Computed values

We ran DD-RSH-CAM on a Co interstitial in HZO (#2) (an ordered alloy) (remark: a lower state may be missing; this method missed its lab check on levels) and found that its zero-phonon energy for hole capture at a centre of charge +1 is 4.37 eV, its relaxation energy for hole capture in charge state +1 is 1.12 eV, its peak photon energy emitted if hole capture by the +1 charge state is radiative is 3.26 eV and its spectral width of the emission at T = 300 K (h⁺ capture, initial q = +1) is 0.69 eV. We ran DD-RSH-CAM on Zr at the Cd position in Mg<sub>3</sub>CdTe<sub>4</sub> (#215) (an ordered alloy) and found that its E<sub>ZPL</sub> (electron capture, initial charge +2) is 2.15 eV, its relaxation energy for electron capture in charge state +2 is 0.30 eV, its ⟨ħω⟩ (e⁻ capture, initial q = +2) is 26 meV, its lower-bound Huang-Rhys factor for capture of an electron by the defect with charge +2 is 11.4, its classical barrier height E<sub>b</sub> for radiationless electron capture at defect charge +2 is 2.90 eV and its PL peak position for radiative electron capture by the +2 charge state is 1.85 eV. When a Mo interstitial in Al<sub>8</sub>SbAs<sub>7</sub> (#216) (an ordered alloy) is calculated with hybrid DFT (HSE06) (remark: a lower state may be missing; this method missed its lab check on levels), the zero-phonon energy for hole capture at a centre of charge 0 is 0.93 eV, the relaxation energy for hole capture in charge state 0 is 0.20 eV, the average phonon energy for hole capture in charge state 0 is 34 meV, the lower bound on the Huang–Rhys factor S for hole capture in charge state 0 is 5.9, the classical barrier height E<sub>b</sub> for nonradiative h⁺ capture at q = 0 is 0.67 eV and the peak photon energy emitted if hole capture by the 0 charge state is radiative is 0.73 eV. When interstitial Fe in ZrO2 (Pca21) is calculated with r²SCAN with HSE06 band edges (remark: a lower state may be missing), the E<sub>ZPL</sub> (electron capture, initial charge +3) is 3.36 eV, the relaxation energy for electron capture in charge state +3 is 0.84 eV, the ⟨ħω⟩ (e⁻ capture, initial q = +3) is 70 meV, the lower-bound Huang-Rhys factor for capture of an electron by the defect with charge +3 is 11.9, the classical barrier height E<sub>b</sub> for radiationless electron capture at defect charge +3 is 1.90 eV and the full width at half maximum of the emission band at 300 K for electron capture at charge +3 is 0.61 eV.